Calculated properties

vdW-DF-cx predicts that NbWSe2Te2 (space group P-6m2) (remark: doubtful) has an electronic density of states near the Fermi level (within about 0.4 eV) of 0.504 states/eV per atom.

BLYP gives TiAlO3 (space group R3c) an electronic density of states near the Fermi level (within about 0.4 eV) of 0.504 states/eV per atom, a degree of spin polarisation around EF of 95.46 % and a maximum site-projected spin moment of 0.882 Bohr magnetons.

GGA-PBEsol predicts that a neutral H interstitial in Hf3Zr2N5 (space group R-3m) (30-atom cell) has an electronic density of states near the Fermi level (within about 0.4 eV) of 0.298 states/eV per atom.

r²SCAN gives a neutral W-on-Si antisite (next to 2 Mo, 5 Si and 3 Ta) in TaWMoSi6 (space group Cm) (27-atom cell) an electronic density of states near the Fermi level (within about 0.4 eV) of 0.213 states/eV per atom.

vdW-DF2 gives O at the H position in cubic TiH2 (1 in 16) an electronic density of states near the Fermi level (within about 0.4 eV) of 0.485 states/eV per atom.

SCAN predicts that Ti4CN (space group F222) has an electronic density of states near the Fermi level (within about 0.4 eV) of 0.524 states/eV per atom.

r²SCAN predicts that AlB2-type HfB2 has an electronic density of states near the Fermi level (within about 0.4 eV) of 0.094 states/eV per atom.

optB88-vdW predicts that hexagonal Laves phase LuOs2 has an electronic density of states near the Fermi level (within about 0.4 eV) of 0.903 states/eV per atom.

optB88-vdW gives Cl at the S position (next to 2 Sn and 1 Ta) in TaSnS2Se2 (space group Pm) (1 in 8) an electronic density of states near the Fermi level (within about 0.4 eV) of 0.309 states/eV per atom.

r²SCAN predicts that a neutral N interstitial in Al2Cu (space group P-3m1) (27-atom cell) has an electronic density of states near the Fermi level (within about 0.4 eV) of 0.275 states/eV per atom.

PBE+D3(BJ) gives TaMoS2Te2 (space group P-6m2) (remark: doubtful) an electronic density of states near the Fermi level (within about 0.4 eV) of 0.486 states/eV per atom.

GGA-PBEsol predicts that a neutral Nb-on-Zr antisite (site 2 of 2) in Zr3NbC4 (space group R-3m) (32-atom cell) has an electronic density of states near the Fermi level (within about 0.4 eV) of 0.260 states/eV per atom.

LDA predicts that a neutral Hf-site vacancy in Hf3InN4 (space group Pm-3m) (32-atom cell) has an electronic density of states near the Fermi level (within about 0.4 eV) of 0.194 states/eV per atom.

r²SCAN predicts that Ru at the Fe position (next to 8 Fe) in Fe9Co7 (space group Pm-3m) (11.1% Ru) has an electronic density of states near the Fermi level (within about 0.4 eV) of 0.337 states/eV per atom, a degree of spin polarisation around EF of -12.08 %, a net magnetic moment of the simulation cell (spin only) of 37.97 Bohr magnetons and a maximum site-projected spin moment of 3.105 Bohr magnetons.

r²SCAN predicts that Al at the Si position in E-phase TiNiSi (1 in 8) has an electronic density of states near the Fermi level (within about 0.4 eV) of 0.524 states/eV per atom.

LDA (VWN) gives rocksalt InP (remark: doubtful) an electronic density of states near the Fermi level (within about 0.4 eV) of 0.502 states/eV per atom.